Calculated properties

formula	symmetry	case	theory	result
rhombohedral potassium metathioborate	No. 167	-	r2SCAN, of the electrons alone, at long wavelengths	birefringence magnitude 0.349; optical index n 1.858
LuThS2	R-3m	-	DFT-r2SCAN	formation enthalpy -2.06 eV/atom
L10 PtZn	No. 123	-	linear response in r2SCAN	electron-phonon coupling constant 0.16
orthorhombic Ag3O2	No. 71	wavelength: 633, thickness: 10	PBEsol, for the best-conducting or the mean polarisation	lowest plasmon energy for the most conductive or the average polarisation 4.40 eV
hexagonal Ir3CdB4	No. 176	-	DFT-PBEsol	atomic volume 10.8 Å³/atom
hexagonal Na3Li4Be3Cl13	No. 173	-	DFT-PBEsol	magnetization M 0.00 Bohr magnetons per atom
orthorhombic NaHfZr2N4	No. 65	-	PBEsol, at 300 K with vibrations	vibrationally corrected PBEsol equilibrium volume at 300 K 11.95 Å³/atom
ThRhGa	P-62m	-	r2SCAN+rVV10	atomic volume 20.1 Å³/atom
TiSnO4	P2/c	-	a symmetry test for piezoelectricity	magnitude of the longitudinal piezoelectric coefficient d33 along c 0.0 pC/N; max. k_t² 0.0 %; d33,max 0.0 pC/N; maximum longitudinal piezoelectric constant e33 0.00 C/m2; maximum effective transverse piezoelectric coefficient e31,f 0.00 C/m2; piezoelectric voltage coefficient g33 along the direction of its maximum 0 mV m/N
YHCl	R-3m	-	DFT-r2SCAN	plasmonic figure of merit −ε′/ε″ at 633 nm 0.00; reflectance R at λ = 633 nm 31 %; reflectance contrast between polarisations at 633 nm 12 points
rhombohedral La2Ir2I	No. 166	-	anisotropic Eliashberg theory in PBEsol	superconducting transition temperature from anisotropic Eliashberg theory 0.4 K
tetragonal CaPt2Al2	No. 139	-	DFT-r2SCAN	average 700–1350 nm optical absorption per particle volume for a small spherical nanoparticle in water 3.7 μm² per μm³; average 400–700 nm optical absorption per particle volume for a small spherical nanoparticle in water 31.2 μm² per μm³
rhombohedral Th2CN	No. 166	-	DFT-PBE	theoretical band gap 0.00 eV
trigonal BaYAu2Si2	No. 164	-	phonons alone in PBEsol, at 300 K	electron MFP at 300 K 3.0 nm
CaSeO3	P21/m	-	optB86b-vdW	formation enthalpy -1.99 eV/atom
antiperovskite Ni3InN	-	-	DFT-r2SCAN	formation enthalpy -0.14 eV/atom